Computed values

Al2YLaO6 (No. 44), ε_[100] = +0.8%, uniaxial by r2SCAN meta-GGA => mean atomic volume 10.6 Å³/atom